First-principles data

Compound & Space group & Functional & Result \\
\hline
ordered Hg$_{0.2}$Cd$_{0.8}$F$_2$ & R$\bar{3}$m & r2SCAN & mean Bader charge (Hg) 1.38 e; mean Bader charge (Cd) 1.54 e; mean Bader charge (F) -0.75 e \\
Sr3Ga3NbSi2O14 & P321 & r2SCAN & mean Bader charge (Sr) 1.68 e; mean Bader charge (Ga) 1.98 e; mean Bader charge (Nb) 2.92 e; mean Bader charge (Si) 3.30 e; mean Bader charge (O) -1.46 e \\
MoNi$_4$Cu$_2$ & Cmmm & r2SCAN & mean Bader charge (Mo) 0.61 e; mean Bader charge (Ni) -0.15 e; mean Bader charge (Cu) 0.00 e \\
AlB2-type uranium disilicide & - & r2SCAN & mean Bader charge (U) 1.39 e; mean Bader charge (Si) -0.70 e \\